Simulation summary

HSEsol predicts that the (001) surface of NiV2S4 (C2/m) (5.2 Å film) has a work function of 5.46 eV. WC predicts that AlGa2Ca4 (10-11) (R-3m, No. 166) (8.7 Å thick film) has a work function of 2.06 eV. DFT-LDA predicts that a (10-10) surface slab of IrLa2 (roughly 11 Å in thickness, outermost La sites occupied by Lu) has a work function of 3.33 eV. r2SCAN meta-GGA predicts that CoTa4Si (101) (P4/mcc, No. 124) (3.9 Å thick film) has a work function of 4.26 eV. HSE06 hybrid DFT gives Cr4V3 (11-20) (R3m, No. 160) (10.1 Å thick film) a work function of 4.84 eV. WC gives Y3As2Bi (10-10) (P-3m1, No. 164) (14.3 Å thick film) a work function of 3.94 eV. DFT (PBEsol) gives CaSb (10-10) (P63/mmc, No. 194) (12.3 Å thick film) (remark: doubtful: the cells may differ in a second way, such as a distortion that only some of them made, so their differences needn't come from the stated change) a work function of 3.07 eV. DFT (PBEsol) gives MoTa3As3P (010) (Cm, No. 8) (5.0 Å thick film) a work function of 4.46 eV. HSE06 hybrid DFT predicts that GaAuZr4N2 (11-20) (P-6m2, No. 187) (6.5 Å thick film) has a work function of 3.03 eV. DFT (PBEsol) gives Ag3Au2Pd2 (110) (C2/m, No. 12) (11.0 Å thick film) a work function of 4.88 eV. r2SCAN meta-GGA gives Ir2HfY (110) (P4/mmm, No. 123) (9.1 Å thick film) a work function of 3.91 eV. DFT-LDA gives Al2CuNi (110) (Fm-3m, No. 225) (10.3 Å thick film) a work function of 4.84 eV. vdW-DF-cx gives Cu2Hf (110) (I4/mmm, No. 139) (11.5 Å thick film) a work function of 4.45 eV. HSE06 hybrid DFT gives Ga2Cu2ScY (11-20) (P-3m1, No. 164) (4.2 Å thick film) a work function of 3.82 eV. DFT (PBEsol) predicts that CoNdAsO (101) (P4/nmm, No. 129) (3.5 Å thick film) has a work function of 3.97 eV. DFT-LDA gives In3Se (10-10) (R-3m, No. 166) (3.4 Å thick film) (remark: doubtful) a work function of 4.47 eV.